First-principles data

HfTi2N3 (Immm)
functional: phonons alone in r2SCAN, at 300 K
electronic mean free path ℓ at T = 300 K calculated with r²SCAN: 3.3 nm